DFT results

r2SCAN+U predicts that SmCrO3 (Pnma) has a modulus of rigidity of 102 GPa and a Young's modulus of 261 GPa.
r2SCAN predicts that lautite (AsCuS) has a modulus of rigidity of 34 GPa and a Young's modulus of 90 GPa.
r2SCAN predicts that HgRh2S4 (Fd-3m) has a modulus of rigidity of 38 GPa and a Young's modulus of 102 GPa.
r2SCAN gives CaGe2O5 (Pbam) a modulus of rigidity of 92 GPa and a Young's modulus of 234 GPa.
r2SCAN gives La18Mn8Sb36Si (C2) a modulus of rigidity of 31 GPa and a Young's modulus of 79 GPa.
r2SCAN gives Ca2N5W2 (C2/m) a modulus of rigidity of 53 GPa and a Young's modulus of 141 GPa.
r2SCAN+rVV10 predicts that Sc2Se2Te (Immm) has a modulus of rigidity of 32 GPa and a Young's modulus of 79 GPa.
r2SCAN gives Sc2PtSi (Fm-3m) a modulus of rigidity of 24 GPa and a Young's modulus of 69 GPa.
r2SCAN+rVV10 predicts that SbSc7Se5 (Cmcm) has a modulus of rigidity of 43 GPa and a Young's modulus of 111 GPa.
r2SCAN predicts that lithium metaplumbate (C2/c) has a modulus of rigidity of 53 GPa and a Young's modulus of 132 GPa.
r2SCAN+rVV10 predicts that CCaNi3Rh (P6/mmm) has a modulus of rigidity of 64 GPa and a Young's modulus of 171 GPa.
r2SCAN predicts that CuIrZr4 (I422) has a modulus of rigidity of 28 GPa and a Young's modulus of 79 GPa.
r2SCAN gives Ru5Si4Ta (P4/mmm) a modulus of rigidity of 98 GPa and a Young's modulus of 264 GPa.
r2SCAN predicts that Cu2SSe3SnZn (P1) has a modulus of rigidity of 28 GPa and a Young's modulus of 74 GPa.
r2SCAN+U gives Mn16TiSi15O48 (P1) a modulus of rigidity of 49 GPa and a Young's modulus of 126 GPa.
r2SCAN gives As3Pd2Sr3 (Cmcm) a modulus of rigidity of 33 GPa and a Young's modulus of 84 GPa.